Calculated properties

DFT-r2SCAN gives Tl2GaCrO6 (space group C2/m) a gallium 4p occupation number per atom of 0.7, a normalized first moment of the occupied Ga 4p projected density of states about E_F of -5.13 eV, a chromium 3d occupation number per atom of 4.1, a normalized first moment of the occupied Cr 3d projected density of states about E_F of -2.13 eV, an oxygen 2p occupation number per atom of 4.9 and a normalized first moment of the occupied O 2p projected density of states about E_F of -3.53 eV.
r²SCAN + spin-orbit coupling gives C6H7N5O4S (space group P-1) a hole-band spin splitting of 0.00 meV, a valence-band spin-splitting strength α_v of 0.00 eV Å, a conduction-band spin splitting of 0.00 meV and a conduction band spin splitting parameter α_c of 0.00 eV Å.
r²SCAN+rVV10 gives SnAs2 (space group Pa-3) an intraband plasma frequency of 3.04 eV, a Fermi velocity v_F (rms) of 5.43 ×10⁵ m/s and an interconnect figure of merit ρλ of 30.6 ×10⁻¹⁶ Ω m².
DFT-r2SCAN gives Ti3CoZn (space group P2_1/m) an electronic DOS at the Fermi energy of 0.63 per eV per atom.
DFT-r2SCAN predicts that AcAu3Sc4O12 (space group Im-3) has an average QTAIM atomic volume of Au of 16.4 Å3, an average QTAIM atomic volume of Sc of 8.3 Å3, an average QTAIM atomic volume of Ac of 18.9 Å3 and an average QTAIM atomic volume of O of 12.0 Å3.
DFT-r2SCAN predicts that Sc2Ru5SiB2 (space group P4/mbm) has a mean interband ε″ (800–2500 nm) of 34.
r²SCAN + spin-orbit coupling gives Bi3ScTi3O12 (space group Pc) a hole-band spin splitting of 3 meV, a conduction-band spin splitting of 7 meV and a conduction band spin splitting parameter α_c of 0.15 eV Å.
r²SCAN+rVV10 gives Ag2ReCl6 (space group R-3) a main component V_zz of the EFG tensor at Cl of 13.0 ×10²¹ V/m², an asymmetry parameter of the electric field gradient at Cl of 0.46, an unsigned quadrupole coupling constant (QCC) of Cl of 25.7 MHz and a frequency of the uppermost Cl NQR line of 13.3 MHz.
DFT-r2SCAN gives Ba2Ir2In3Sn (space group Cm) an absorption cross section per particle volume (C_abs/V) for a small sphere immersed in water, 400 to 700 nm of 21 μm²/μm³ and an absorption cross section per particle volume (C_abs/V) for a small sphere immersed in water, 700 to 1350 nm of 6.3 μm²/μm³.
r²SCAN shifted to the HSE06 gap predicts that KNaCmNbO5 (space group P4/nmm) has a refractive index perpendicular to the c axis at 589 nm of 1.94 and a refractive index n_c at 589 nm of 1.92.
DFT-r2SCAN predicts that Hf(SO4)2 (space group Pnma) has a ΔE_f of -2.06 eV/atom.
DFT-r2SCAN predicts that La2InGa2 (space group P4/mbm) has a volume of 26.5 Å^3/atom.
DFT-r2SCAN gives La8Zn2Ge (space group C2/m) a colour parameter L* of 85, a CIELAB a* (+ red, − green) of -1, a CIELAB yellow-blue coordinate b* of 2 and a colour coordinate C* (CIELAB) of 2.
DFT-r2SCAN gives BaTa5O8 (space group P4/m) a C16 of -12.0 GPa.
DFT-r2SCAN predicts that ordered TiNi2Ga0.5Al0.5 (space group P-3m1) has a gallium 4p occupation number per atom of 2.7, a normalized first moment of the occupied Ga 4p projected density of states about E_F of -3.30 eV, an aluminum 3p occupation number per atom of 2.6 and a normalized first moment of the occupied Al 3p projected density of states about E_F of -3.14 eV.
DFT-HSE06 predicts that C14H13N3O3S (space group P2_1) has a computed min. direct gap of 4.62 eV and a computed electronic band gap E_g with SOC included of 4.43 eV.
r²SCAN shifted to the HSE06 gap predicts that Ba2BiAlO6 (space group R-3m) has a computed excess of the optical onset over the energy gap of 0.69 eV, a direct absorption onset at α = 10 μm⁻¹ of 3.54 eV, an α_dir(589 nm) of 0.00 per μm and an ideal solar cell efficiency η (thickness L = 0.5 μm, direct absorption) of 4.4 %.
DFT-r2SCAN gives Y2Ni5C3 (space group P4/mbm) an absorption cross section per particle volume (C_abs/V) for a small sphere immersed in water, 400 to 700 nm of 19 μm²/μm³ and an absorption cross section per particle volume (C_abs/V) for a small sphere immersed in water, 700 to 1350 nm of 6.2 μm²/μm³.
r²SCAN+U shifted to the HSE06 gap predicts that CaV4O10 (space group Pmm2) has a refractive index in the long-wavelength limit of 2.08, an ε_inf of 4.34, a refractive index at 589 nm of 2.25, an optical anisotropy Δn in the long-wavelength limit of 0.131, a 589 nm birefringence of 0.125 and a direct absorption onset at α = 1 μm⁻¹ of 1.69 eV.
DFT-r2SCAN gives YFe4Ni8 (space group I4/mmm) a net magnetization of 1.27 μ_B/atom.
r²SCAN+rVV10 predicts that Ag3ZrBr2Cl6 (space group C2/m) has a ΔE_f of -1.18 eV/atom.
DFT-r2SCAN predicts that La2Mg5Ag5 (space group Pmmm) has a C44 of 25.2 GPa, a C55 of 31.5 GPa and a C66 of 27.5 GPa.
DFT-r2SCAN predicts that ErFe4B (space group P6/mmm) has an intraband plasma frequency of 3.40 eV, a Fermi velocity v_F (rms) of 3.94 ×10⁵ m/s, an interconnect figure of merit ρλ of 19.3 ×10⁻¹⁶ Ω m², an ω_p,min of 2.72 eV, an ω_p,max of 4.44 eV and a ρλ along the most favorable axis of 14.1 ×10⁻¹⁶ Ω m².
DFT-r2SCAN predicts that SrCoIn5 (space group P4/mmm) has a computed energy gap of 0.00 eV.